r2SCAN meta-GGA gives the (001) surface of CoWP (Pnma) (13.4 Å film) a surface energy σ of 2.57 J/m^2.
r2SCAN meta-GGA gives Lu₂O₃ (lutetium oxide) (R3̄c) a reciprocal of the direction-averaged inverse hole effective mass of 1.461 m_e and a highest Γ-point phonon frequency of the simulation cell of 614.7 cm^-1.
SevenNet-0 (machine-learned potential) gives neutral H at an interstitial site (Hᵢ) in TiHfS₂Se₂ (P3̄m1) (24-atom supercell, referenced to the pure elements) (remark: doubtful: it includes the strain energy of another functional's geometry) a defect formation enthalpy ΔHf of 0.43 eV.
DFT (PBEsol) predicts that a (112̄0) slab of NbTaLi₂O₆ (R3̄) (t_film = 5.2 Å) (remark: doubtful: it includes the strain energy of another functional's geometry) has a surface energy σ of 1.00 J/m^2.
r2SCAN meta-GGA gives Mg substituting for Al (next to 2 As and 2 P) in Ga3Al2P3As2 (Cm) (25% Mg) a calculated largest spacing between adjacent energy levels near the Fermi level of 1.558 eV and a calculated highest occupied to lowest unoccupied eigenvalue gap of 0.000 eV.
DFT (PBE) predicts that Al₈Nb₂Ti (C2/m) has a cell volume per atom of 16.2 Å³/atom.
DFT (PBE) gives a neutral P-on-Ga antisite defect (PGa) in CuAu-ordered In₀.₅Ga₀.₅P (32-atom supercell, referenced to the pure elements) a defect formation enthalpy ΔHf of 2.52 eV.
PET-OMat-S (machine-learned potential) predicts that a (110) slab of antifluorite sodium selenide (Fm3̄m) (t_film = 9.7 Å) has a surface energy σ of 0.31 J/m^2.
HSE06 hybrid DFT gives TiBr₄ (titanium tetrabromide) (C2/c) a calculated largest spacing between adjacent energy levels near the Fermi level of 2.670 eV and a calculated highest occupied to lowest unoccupied eigenvalue gap of 2.670 eV.
SevenNet-l3i5 (machine-learned potential) predicts that ordered Ge₁.₅Si₁.₅N₄ (P31c) has an E_f of -0.60 eV atom⁻¹.
HSEsol predicts that ScAlO₃ (scandium aluminate) (R3c) has a calculated bandgap of 6.57 eV.
DFT (PBEsol) predicts that a W dopant on a Ta site (WTa) in ferroelectric lithium tantalate (R3c) (site fraction 1/8) (remark: doubtful) has a total spin moment ms of the cell of 0.333 Bohr magnetons and a maximum atom-resolved spin moment of 0.180 Bohr magnetons.
PET-OMat-S (machine-learned potential) gives the (10-10) surface of alpha-NiS (P63/mmc) (5.9 Å film) a surface energy σ of 0.36 J/m^2.
DFT (PBEsol) gives GaVC2 (R3m) (remark: without LO-TO splitting) a highest phonon wavenumber at q = 0 (without LO–TO splitting) of 802 cm^-1.
DFT (PBE) predicts that a neutral Zr-site vacancy (VZr) (8-fold site) in Zr₃GeO₈ (I4̄2m) (24-atom supercell, referenced to the pure elements) has a defect formation enthalpy ΔHf of 16.60 eV.
HSE06@PBE predicts that a neutral B-site vacancy (VB) in calcite-type gallium borate (R3̄c) (40 atoms per supercell) has a calculated largest spacing between adjacent energy levels near the Fermi level of 2.825 eV, a calculated highest occupied to lowest unoccupied eigenvalue gap of 0.853 eV, a total spin moment ms of the cell of 3 Bohr magnetons and a maximum atom-resolved spin moment of 0.513 Bohr magnetons.
DFT (PBEsol) predicts that Ga2SbP (P-4m2) has an energy relative to the composition-weighted average of GaP and GaSb in their F4̄3m forms of 72.13 meV per atom.
Experiment gives ZnSe (F-43m) an ionisation energy of 6.76 eV. r2SCAN meta-GGA gives a (101̄0) slab of wurtzite zinc selenide (t_film = 13.8 Å) an ionisation energy of 5.93 eV.
DFT (PBEsol) predicts that a (010) slab of MnLi₂O₂F (Cc) (t_film = 8.7 Å) has an ionisation energy of 3.99 eV.
r2SCAN meta-GGA gives a (110) slab of chalcopyrite magnesium germanium arsenide (t_film = 8.4 Å) (remark: doubtful: it includes the strain energy of another functional's geometry) a surface energy σ of 0.68 J/m^2.
DFT (PBE) predicts that a neutral S-site vacancy (VS) in NbLiSO (Pmm2) (32 atoms per supercell) has a mean radial shift ⟨Δr⟩ of the defect's first neighbours (negative if inward) of -0.353 Å and a largest displacement magnitude among host-lattice atoms of 1.305 Å.
HSE06 hybrid DFT predicts that a film with its surfaces parallel to the (112̄0) planes of Ga₂NAs (around 7 Å in thickness, indices relative to the ordered structure's axes) (remark: doubtful: this k-mesh is coarse for a metal) has an ionisation energy of 5.33 eV.
DFT-LDA predicts that a Ta dopant on a Nb site (TaNb) in WNbS₃Te (P3m1) (site fraction 1/4) (remark: doubtful: it includes the strain energy of another functional's geometry) has a substitution energy E_sub of 0.19 eV.
r2SCAN meta-GGA gives a freestanding sheet of Sb₂AsPO₈ a CBM effective mass of 1.01 m_e.